According to DFT-HSE06, the (112̄0) facet of Hf₂TiSiC₄ [No. 156] (8.5 Å film) has a calculated E_g (direct) of 1.539 eV.